First-principles data

Sr$_{2}$PdSn$_{3}$ intermetallic (Fmmm), $\mathrm{Pt_{Pd}}$ defect, sublattice concentration 1/4 by MACE-MPA-0 (machine-learned potential) => substitution energy E$_{sub}$ -0.18 eV
ilmenite nickel(II) titanate (11$\bar{2}$0), 7.5 Å thick film by r2SCAN+rVV10 (remark: not the ground state) => magnetic moment per atom 0.40 μB/atom
LaY2RhPd2Sn3 (Amm2) by r²SCAN => formation energy per atom -0.99 eV/atom
cobalt vanadium oxide (CoVO$_{4}$) (C2/m), (001) surface, 11.8 Å thick film by HSE06 (remark: doubtful: it includes the strain energy of another functional's geometry) => surface energy per unit area 0.89 J/m²
AlB$_{2}$SbAs$_{2}$ (Cm) by r²SCAN (remark: doubtful: it relaxed to a cell whose proportions differ from the given one's by over 8%) => mean density of states in a window of roughly ±0.4 eV centred on E$_{F}$ 0.089 states/eV per atom, Voigt–Reuss–Hill shear modulus 64.43 GPa, modulus of elasticity (Hill average) 157.3 GPa, Poisson's ratio (Voigt–Reuss–Hill average) 0.221, polycrystalline longitudinal sound velocity 6.044 km s⁻¹, aggregate shear-wave velocity V$_{S}$ 3.619 km s⁻¹
KAsSeO$_{6}$ (11$\bar{2}$0) (P312), 4.8 Å thick film by MS-B86bl (remark: doubtful: it includes the strain energy of another functional's geometry) => surface energy per unit area 0.20 J/m²
Sc$_{2}$ZrAl$_{5}$ intermetallic (I4/mmm) by SevenNet-0 (machine-learned potential) => Voigt–Reuss–Hill shear modulus 28.80 GPa, modulus of elasticity (Hill average) 78.23 GPa, elastic stiffness constant C$_{11}$ 110.5 GPa, elastic stiffness constant C$_{12}$ 73.08 GPa, elastic stiffness constant C$_{13}$ 85.09 GPa, elastic stiffness constant C$_{33}$ 127.5 GPa
lanthanum gallium silicide (LaGa$_{2}$Si$_{2}$) (P$\bar{3}$m1), $\mathrm{As_{Si}}$ defect, sublattice concentration 1/18 by HSE06 => mean density of states in a window of roughly ±0.4 eV centred on E$_{F}$ 0.311 states/eV per atom
cesium scandium sulfide (CsScS$_{2}$) (R3m) by PBEsol => computed energy band gap 1.60 eV
RuGeSi (P4/nmm) by rev-vdW-DF2 (remark: doubtful: it includes the strain energy of another functional's geometry) => formation energy per atom -0.26 eV/atom
Sr2Ir, (110) film, about 8 Å thick by mBEEF => computed energy band gap 0.00 eV
Si7C5Ge2 (Imm2), Sn substituting for Ge, 1 in 4 by r²SCAN => mean density of states in a window of roughly ±0.4 eV centred on E$_{F}$ 0.135 states/eV per atom
RuPt intermetallic (P$\bar{6}$m2), (11$\bar{2}$0) surface, 6.9 Å thick film by LDA (remark: doubtful: it includes the strain energy of another functional's geometry) => surface energy per unit area 2.83 J/m²
Nb$_{5}$WMn$_{4}$ intermetallic (P4/mmm), (110) surface, 8.7 Å thick film by PBEsol => surface energy per unit area 2.82 J/m²
Ti$_{3}$Ir$_{2}$In$_{3}$ intermetallic (P$\bar{6}$2m), $\mathrm{Nb_{Ti}}$ defect, sublattice concentration 1/9 by PBEsol => mean density of states in a window of roughly ±0.4 eV centred on E$_{F}$ 0.549 states/eV per atom
Ca$_{2}$PtAu intermetallic (Fm$\bar{3}$m), $\mathrm{Zr_{Ca}}$ defect, sublattice concentration 1/16 by MS0 (remark: doubtful: it includes the strain energy of another functional's geometry) => substitution energy E$_{sub}$ -0.38 eV
La2VPt3Si4 (P-4m2), Al substituting for Si (site 2 of 3), 1 in 16 by HSE06 => substitution energy E$_{sub}$ -0.21 eV
Sn$_{3}$GeC$_{4}$ (P$\bar{4}$3m) by r²SCAN => energy of mixing ΔE$_{mix}$ (reference states: Sn$_{3}$Ge$_{5}$ and Sn$_{3}$C$_{5}$, both in space group P$\bar{4}$3m) -286.9 meV atom⁻¹
tantalum tungsten carbide (Ta$_{3}$W$_{2}$C$_{5}$) (Immm), (010) surface, 6.6 Å thick film by r2SCAN+D3(BJ) => mean density of states in a window of roughly ±0.2 eV centred on E$_{F}$ 0.520 states/eV per atom
cobalt bismuth sulfide (CoBiS$_{2}$) (C2/m) by PET-OMat-S (machine-learned potential) => V/N 20.2 Å³/atom
Zn$_{4}$P$_{6}$N$_{12}$Se (I$\bar{4}$3m), neutral $\mathrm{V_{N}}$ defect, calculated in a cell of 46 atoms by LMBJ => computed largest gap near E$_{F}$ 1.937 eV, computed energy gap between occupied and unoccupied states 1.937 eV
tetragonal BaO2 (I4/mmm), Sc substituting for Ba, 12.5% Sc by PBEsol => cell spin magnetic moment 1 Bohr magnetons, max. atomic spin moment m$_{s}$ 0.567 Bohr magnetons
HfAg$_{5}$ intermetallic (P4/mmm) by r2SCAN+SOC => mean density of states in a window of roughly ±0.4 eV centred on E$_{F}$ 0.484 states/eV per atom
magnesium manganese nitride (Mg$_{3}$MnN$_{3}$) (P$\bar{3}$), neutral $\mathrm{H_{i}}$ defect, calculated in a cell of 42 atoms by PBEsol+DMFT => largest long-lived d-shell local moment in the paramagnetic state 2.516 Bohr magnetons, maximum equal-time d-shell moment 2.888 Bohr magnetons